First-principles data

- fluorite-type Ga₂Au: r2SCAN mean phonon frequency (Au) 89 cm-1, mean phonon frequency (Ga) 133 cm-1
- ordered ZnTe₀.₁₂₅Se₀.₈₇₅ (#216): r2SCAN (remark: signs depend on the cell's orientation) second-harmonic coefficient (d14) -26.3 pm/V
- Ag3AsO4 (R3c): r2SCAN with spin–orbit coupling (remark: The undoped crystal's own electrons and holes change the coefficient by 10 μV/K or more up to 10¹⁸ per cm³ at 300 K, up to 10²⁰ at 600 K and up to 10²⁰ at 900 K, and the second set's often at heavier doping and lower temperature too. Those values, of which some even have their sign reversed, hang on the gap, and on giving electrons and holes the same relaxation time. r2SCAN usually makes a gap too narrow. HSE06 gives these bands a gap of 1.40 eV) undoped Seebeck coefficient (a, 300 K) -383 μV/K, undoped Seebeck coefficient (a, 600 K) -241 μV/K, undoped Seebeck coefficient (a, 900 K) -195 μV/K, undoped Seebeck coefficient (c, 300 K) -462 μV/K, undoped Seebeck coefficient (c, 600 K) -267 μV/K, undoped Seebeck coefficient (c, 900 K) -204 μV/K
- manganese aluminum silicide MnAlSi (#107): r2SCAN (remark: signs depend on the cell's orientation) piezoelectric stress coefficient (e15) 0.82 C/m², piezoelectric stress coefficient (e31) -0.03 C/m², piezoelectric stress coefficient (e33) -2.07 C/m²
- Sr3LaMn2W2O12 (P1): r2SCAN+U rms displacement along one axis at 0 K (Sr) 0.042 Å, rms displacement along one axis at 0 K (La) 0.035 Å, rms displacement along one axis at 0 K (Mn) 0.042 Å, rms displacement along one axis at 0 K (W) 0.027 Å, rms displacement along one axis at 0 K (O) 0.060 Å
- Mg2P2Se6 (R-3), at 300 K: r2SCAN+rVV10 median speed (heat carriers along the worst direction) 1.5 km/s, median lifetime (heat carriers along the worst direction) 46 ps
- potassium molybdenum fluoride K₃MoF₇ (#8): r2SCAN+U highest phonon frequency 551 cm-1, highest longitudinal phonon frequency at gamma 551 cm-1
- MgPTe₃ (#12): r2SCAN with spin–orbit coupling (remark: The undoped crystal's own electrons and holes change the coefficient by 10 μV/K or more up to 10¹⁸ per cm³ at 900 K, and the second set's often at heavier doping and lower temperature too. Those values hang on the gap, and on giving electrons and holes the same relaxation time. r2SCAN usually makes a gap too narrow. HSE06 gives these bands a gap of 1.44 eV) undoped Seebeck coefficient (600 K) -248 μV/K, undoped Seebeck coefficient (900 K) -229 μV/K
- ZnGeF₆ (#148), hole transport: HSE06 with spin–orbit coupling (remark: The holes are so heavy that they may hop rather than move in bands, which the calculation assumes) highest power factor over relaxation time (300 K) 35 ×10¹⁰ W/(m K² s), highest power factor over relaxation time (600 K) 35 ×10¹⁰ W/(m K² s), highest power factor over relaxation time (900 K) 31 ×10¹⁰ W/(m K² s)
- Y-Au-Sn compound YAuSn (#186), negative charge carriers (e⁻): HSE06 with spin–orbit coupling Seebeck coefficient at 300 K (doping 1e+18 per cm³) -15 μV/K, Seebeck coefficient at 300 K (doping 1e+19 per cm³) -15 μV/K, Seebeck coefficient at 300 K (doping 1e+20 per cm³) -18 μV/K, Seebeck coefficient at 300 K (doping 1e+21 per cm³) -24 μV/K
- ZnSc2Se4 (Fd-3m), electrons: HSE06 with spin–orbit coupling Seebeck coefficient at 600 K (doping 1e+18 per cm³) -407 μV/K, Seebeck coefficient at 600 K (doping 1e+19 per cm³) -218 μV/K, Seebeck coefficient at 600 K (doping 1e+20 per cm³) -77 μV/K
- gamma-V₂CoO₆: r2SCAN+U formation energy -2.1 eV per atom